[vdW-DF-cx] Cd5HgTe6 (P31m) (remark: doubtful: it includes the strain energy of another functional's geometry): formation energy referenced to the P63mc phases of HgTe and CdTe = 1.729 meV per atom